Computed values

Within DFT (r2SCAN), rhombohedral YPaAs₂ (space group No. 166) is found to have a volume of 25 Å³/atom.